bare Mo(110) versus amorphous Si3N4 with 4.3 NH2 and 4.3 NH per nm², initial uptake of tricarbonyl(cycloheptatriene)molybdenum after the inhibitor aniline (100 Pa; a layer with a one-molecule gap in each cell wherever it stays), precursor at 10 Pa by transition-state theory on rev-vdW-DF2//r²SCAN+rVV10 (no better than guessing on published processes) (remark: this method missed its lab check on sticking probabilities; first steps on ideal surfaces, not a film's selectivity; one patch of a glass that a learned potential made; the slab has a lower form; this approach missed its lab check on selectivity; uptake on Mo(110) may be too high) → log10[uptake rate on Mo(110) / uptake rate on Si₃N₄] at 150 °C 15.4, log10[uptake rate on Mo(110) / uptake rate on Si₃N₄] at 250 °C 13.5, log10[uptake rate on Mo(110) / uptake rate on Si₃N₄] at 350 °C 12.2